First-principles data

With r²SCAN, against HSE06's band edges, we obtain for a Ni_Al center in Sr₂Al₂O₅ [Ima2] a donor CTL below the CB minimum of 3.95 eV, an energy of the defect's acceptor level (E_VBM = 0) of 1.61 eV and a depth ΔE of the deepest defect level from the closer of Ec and Ev of 1.61 eV.
Calculations on interstitial C in α-PbO2-type SnO2 [Pbcn] with a hydrogen-like model (on r²SCAN's band mass) (remark: a hydrogen-like estimate) yield a donor CTL below the CB minimum of 0.02 eV.
Calculations on a Niᵢ center in ordered MgSe₀.₅S₀.₅ [P4̄m2] with r²SCAN, against HSE06's band edges yield a donor CTL below the CB minimum of 1.47 eV and a depth ΔE of the deepest defect level from the closer of Ec and Ev of 1.47 eV.
Calculations on a Siᵢ center in ordered CdTe₀.₂Se₀.₈ [P3m1] with r²SCAN+rVV10, against HSE06's band edges yield a donor CTL below the CB minimum of 0.38 eV and a depth ΔE of the deepest defect level from the closer of Ec and Ev of 0.38 eV.
Calculations on a Bi_Si center in Zn₂GeSiP₄ [I4̄] with r²SCAN, against HSE06's band edges yield a donor CTL below the CB minimum of 0.73 eV, an energy of the defect's acceptor level (E_VBM = 0) of 1.72 eV and a depth ΔE of the deepest defect level from the closer of Ec and Ev of 0.73 eV.
Calculations on interstitial C in Si2ON2 [Cmc21] with r²SCAN, against HSE06's band edges yield a donor CTL below the CB minimum of 5.13 eV, an energy of the defect's acceptor level (E_VBM = 0) of 4.09 eV and a depth ΔE of the deepest defect level from the closer of Ec and Ev of 2.52 eV.
Calculations on a Cuᵢ center in calcite-type GaBO₃ [R3̄c] with r²SCAN, against HSE06's band edges yield a donor CTL below the CB minimum of 1.58 eV, a depth ΔE of the deepest defect level from the closer of Ec and Ev of 1.98 eV and an energy of the defect's acceptor level (E_VBM = 0) of 5.44 eV.
With a hydrogen-like model (on r²SCAN's band mass), we obtain for a Mgᵢ center in Ag₂MgGeO₄ [I4̄] (remark: a hydrogen-like estimate) a donor CTL below the CB minimum of 0.05 eV and a depth ΔE of the deepest defect level from the closer of Ec and Ev of 0.19 eV.
With r²SCAN+rVV10, against HSE06's band edges, we obtain for a Zn_In center in In₆SnBr₈ [R3̄] a donor CTL below the CB minimum of 1.02 eV, an energy of the defect's acceptor level (E_VBM = 0) of 1.77 eV and a depth ΔE of the deepest defect level from the closer of Ec and Ev of 1.02 eV.
With r²SCAN, against HSE06's band edges, we obtain for a Cr_Ga center in ZnGaAlO₄ [Imma] a donor CTL below the CB minimum of 3.43 eV and a depth ΔE of the deepest defect level from the closer of Ec and Ev of 1.67 eV.
Calculations on an Agᵢ center in HfGe₂O₆ [C2/c] with r²SCAN, against HSE06's band edges yield a donor CTL below the CB minimum of 1.49 eV, an energy of the defect's acceptor level (E_VBM = 0) of 4.47 eV and a depth ΔE of the deepest defect level from the closer of Ec and Ev of 1.49 eV.
Calculations on a Hᵢ center in ordered Ge₀.₂₅Si₀.₇₅ [P4̄m2] with r²SCAN, against HSE06's band edges yield a donor CTL below the CB minimum of 0.35 eV, a depth ΔE of the deepest defect level from the closer of Ec and Ev of 0.35 eV, an energy of the defect's acceptor level (E_VBM = 0) of 0.58 eV and a defect formation energy of interstitial hydrogen in the +1 charge state for EF at the top of the valence band of 1.62 eV.
With r²SCAN+rVV10, against HSE06's band edges, we obtain for a Cᵢ center in La₃Cu₃Bi₄ [I4̄3d] a donor CTL below the CB minimum of 0.36 eV, an energy of the defect's acceptor level (E_VBM = 0) of 0.46 eV and a depth ΔE of the deepest defect level from the closer of Ec and Ev of 0.18 eV.
With r²SCAN, against HSE06's band edges, we obtain for a Cᵢ center in AgInS₂ [Pna2₁] a donor CTL below the CB minimum of 0.97 eV and a depth ΔE of the deepest defect level from the closer of Ec and Ev of 0.64 eV.
With r²SCAN, against HSE06's band edges, we obtain for interstitial Na in rutile TiO2 [P42/mnm] a donor CTL below the CB minimum of 0.15 eV and a depth ΔE of the deepest defect level from the closer of Ec and Ev of 0.15 eV.
With r²SCAN, against HSE06's band edges, we obtain for interstitial F in Ca2Bi2O5 [P-1] a donor CTL below the CB minimum of 2.58 eV, a depth ΔE of the deepest defect level from the closer of Ec and Ev of 1.17 eV and an energy of the defect's acceptor level (E_VBM = 0) of 1.17 eV.
With r²SCAN+rVV10, against HSE06's band edges, we obtain for interstitial F in ZrSe2 [P-3m1] a donor CTL below the CB minimum of 0.70 eV, an energy of the defect's acceptor level (E_VBM = 0) of 0.27 eV and a depth ΔE of the deepest defect level from the closer of Ec and Ev of 0.27 eV.
With a hydrogen-like model (on r²SCAN's band mass), we obtain for a Naᵢ center in stannite Cu₂HgSnSe₄ [I4̄2m] (remark: a hydrogen-like estimate) a donor CTL below the CB minimum of 0.01 eV and a depth ΔE of the deepest defect level from the closer of Ec and Ev of 0.01 eV.
With a hydrogen-like model (on r²SCAN's band mass), we obtain for interstitial Na in Al2CO [R-3m] (remark: a hydrogen-like estimate) a donor CTL below the CB minimum of 0.02 eV and a depth ΔE of the deepest defect level from the closer of Ec and Ev of 0.02 eV.
With r²SCAN+rVV10, against HSE06's band edges, we obtain for Ru on Ta's site in Ba3TaAs3O [Pnma] a donor CTL below the CB minimum of 0.99 eV, an energy of the defect's acceptor level (E_VBM = 0) of 1.02 eV, a depth ΔE of the deepest defect level from the closer of Ec and Ev of 0.64 eV, a photon energy ħω_max at the maximum of the defect emission band of 0.76 eV and a classical carrier capture barrier ΔEb of 0.60 eV.
Calculations on a Feᵢ center in Ba₃Mo₂O₉ [R3̄c] with r²SCAN, against HSE06's band edges yield a donor CTL below the CB minimum of 0.98 eV, an energy of the defect's acceptor level (E_VBM = 0) of 3.23 eV and a depth ΔE of the deepest defect level from the closer of Ec and Ev of 1.68 eV.
Calculations on a Co_Bi center in Bi₂MoO₆ [Pca2₁] with r²SCAN, against HSE06's band edges yield a donor CTL below the CB minimum of 2.24 eV, an energy of the defect's acceptor level (E_VBM = 0) of 1.55 eV and a depth ΔE of the deepest defect level from the closer of Ec and Ev of 1.55 eV.
Calculations on a Geᵢ center in bixbyite In₂O₃ [Ia3̄] with a hydrogen-like model (on r²SCAN's band mass) (remark: a hydrogen-like estimate) yield a donor CTL below the CB minimum of 0.03 eV.
Calculations on an In_Ni center in NiSi₆₄ [R3̄m] with a hydrogen-like model (on r²SCAN's band mass) (remark: a hydrogen-like estimate) yield a donor CTL below the CB minimum of 0.05 eV and a depth ΔE of the deepest defect level from the closer of Ec and Ev of 0.05 eV.